crystal & space group & case & functional & remark & surface energy σ [J/m²] \\
\hline
Rb3ReO5 & P21/c & (010) surface & DFT-r2SCAN & - & 0.19 \\
TiNi11Be8 & P4/mmm, tetragonal & (113)-oriented surface, spin-unpolarized & DFT-r2SCAN & - & 2.68 \\
NbRhGe & F-43m, cubic & (311)-oriented surface & DFT-r2SCAN & may be polar & 2.48 \\
HoScHg & Pnma, orthorhombic & (112)-oriented surface & DFT-r2SCAN & - & 1.33 \\
Tl2BiSc5Te10 & C2/m & (100) surface & DFT-r2SCAN & - & 0.30 \\
TiNb2 & P-3m1, trigonal & (11-20)-oriented surface & r²SCAN+rVV10 & - & 2.39 \\
Zn3BeB6O13 & R3m, rhombohedral & (10-10)-oriented surface & DFT-PBEsol & - & 1.30 \\
SrBe4ZrO7 & P63mc & (10-10) surface & DFT-r2SCAN & - & 1.55 \\
Be3P2Se2 & I4_1/amd, tetragonal & (102)-oriented surface & r²SCAN+rVV10 & may be polar & 1.03 \\
trigonal Ti2C & R-3m, rhombohedral & (10-17)-oriented surface & DFT-r2SCAN & - & 2.16 \\
La2Mg & I4/mmm, tetragonal & (001)-oriented surface & DFT-r2SCAN & - & 0.82 \\
rosiaite-type SrSb2O6 & - & (0001)-oriented surface & DFT-r2SCAN & - & 0.92 \\
Rb2Ag5Au5 & Pmmm, orthorhombic & (100)-oriented surface & DFT-r2SCAN & - & 0.71 \\
LiHf3AlC4 & R3m & (0001) surface & DFT-r2SCAN & - & 1.73 \\
TiB12 & Fm-3m, cubic & (331)-oriented surface & DFT-r2SCAN & - & 2.47 \\
TiTa3N4 & P-6m2 & (21-30) surface & DFT-PBEsol & - & 2.89 \\
Sr2CeO4 & Pbca, orthorhombic & (110)-oriented surface & DFT-r2SCAN & - & 0.89 \\
BaHfS3 & P6_3/mmc, hexagonal & (10-10)-oriented surface & DFT-r2SCAN & - & 0.56 \\
Re2OsC & P-6m2, hexagonal & (20-21)-oriented surface & DFT-r2SCAN & - & 3.80 \\
Ti2TaGaH & P4/mmm, tetragonal & (001)-oriented surface & DFT-r2SCAN & - & 2.12 \\
LuPtSn & F-43m, cubic & (100)-oriented surface & DFT-r2SCAN & - & 1.34 \\
LiIn2S4 & Fd-3m, cubic & (111)-oriented surface & r²SCAN+rVV10 & perhaps lowered by a distortion & 0.31 \\
HfTaC2 & R-3m, rhombohedral & (10-14)-oriented surface & DFT-r2SCAN & - & 1.75 \\
TaCr2 & Fd-3m & (211) surface, no spin & r²SCAN+rVV10 & - & 3.97 \\